PBEsol gives SrBa2Br5Cl in Cm an average electron effective mass of 0.33 mₑ.
HSE12 predicts that Ca2La2CuAgP4 in Cm (remark: doubtful) has an average electron effective mass of 0.57 mₑ.
PBEsol predicts that tetragonal Zn2GeSiAs4 in I-4 (remark: doubtful) has an average electron effective mass of 0.05 mₑ.
r2SCAN+D3(BJ) gives SiTeS in Ima2 an average electron effective mass of 0.53 mₑ.
r2SCAN predicts that triclinic In3ZnSbTe4 in P1 has an average electron effective mass of 0.11 mₑ.
r2SCAN gives monoclinic V2Mg2O7 in C2/m (remark: doubtful) an average electron effective mass of 2.30 mₑ.
r2SCAN gives rhombohedral CuSiBiS in R3m an average electron effective mass of 0.20 mₑ.
PBEsol predicts that BaY2O4 in Fd-3m has an average electron effective mass of 0.45 mₑ.
MGGAC predicts that MgHg3Se4 in P-43m has an average electron effective mass of 0.11 mₑ.
PBEsol gives monoclinic Cd2Ag4Si2SeS7 in Pm an average electron effective mass of 0.17 mₑ.
AM05 predicts that orthorhombic Sn5GeSi4 in Imm2 (remark: doubtful: the gap is so narrow that the bands may be inverted) has an average electron effective mass of 0.13 mₑ.
rVV10 predicts that trigonal ZnPb2I6 in P-31m (remark: doubtful) has an average electron effective mass of 0.45 mₑ.
HSE06 predicts that monoclinic InAl2GaAs2PSb in Pm has an average electron effective mass of 0.09 mₑ.
r2SCAN+rVV10+SOC gives rhombohedral TiLi2I6 in R-3 (remark: doubtful) an average electron effective mass of 1.84 mₑ.
optB86b-vdW gives cubic AgSc5S8 in F-43m an average electron effective mass of 0.66 mₑ.
SOGGA predicts that monoclinic Nb2PbO6 in C2/m has an average electron effective mass of 0.92 mₑ.
PBEsol predicts that monoclinic ZrLi2K2Se4 in C2/m (remark: doubtful) has an average electron effective mass of 0.41 mₑ.
HSE06 predicts that rhombohedral FeInLa2O6 in R-3 (remark: not the ground state) has an average electron effective mass of 1.69 mₑ.
TM gives orthorhombic ZrAuAgLi2S4 in I222 an average electron effective mass of 0.38 mₑ.
PBEsol gives rhombohedral SnSrSe2 in R-3m an average electron effective mass of 0.20 mₑ.
HSE06 gives trigonal LaCaCsCl6 in P312 an average electron effective mass of 2.99 mₑ.
r2SCAN predicts that orthorhombic Ag2CaSiS4 in I222 has an average electron effective mass of 0.29 mₑ.
PBEsol gives stannite ZnCu2SiS4 in I-42m an average electron effective mass of 0.20 mₑ.
TASK predicts that monoclinic Zn2PbCs2Te4 in C2/m (remark: doubtful) has an average electron effective mass of 0.33 mₑ.